{"compound": "Sc3CSe2(01-12)", "space_group": "P-3m1", "method": "r²SCAN", "remark": "on (01−12), N next to Sc, H to C and Sc", "barrier to splitting adsorbed NH3 in r2SCAN [eV]": 0.64, "transition-state energy for splitting NH3 in r2SCAN [eV]": -0.34}
{"compound": "Nd5NSe4", "space_group": "C2/m", "system": "(10-1) surface", "method": "r²SCAN", "remark": "on (10−1), N next to Nd, H to N and Nd", "barrier to splitting adsorbed NH3 in r2SCAN [eV]": 0.55, "transition-state energy for splitting NH3 in r2SCAN [eV]": -0.31}
{"compound": "CaZn2N2(0001)", "space_group": "P-3m1", "method": "r²SCAN", "remark": "on (0001), N next to Zn, H to N and Zn", "barrier to splitting adsorbed NH3 in r2SCAN [eV]": 0.39, "transition-state energy for splitting NH3 in r2SCAN [eV]": -0.16}
{"compound": "UZrC2", "space_group": "R-3m", "system": "(10-14) surface", "method": "r²SCAN", "remark": "on (10−14), N next to U, H to C and U", "barrier to splitting adsorbed NH3 in r2SCAN [eV]": 0.55, "transition-state energy for splitting NH3 in r2SCAN [eV]": -0.16}